Calculated properties

[MS0] Zr2Pt2TeS2Se5 (Pm) (remark: doubtful: it includes the strain energy of another functional's geometry): alloy formation enthalpy from the Pm parent compounds Zr2Pt2S3Se5 and Zr2Pt2Te3Se5 = 83.71 meV/atom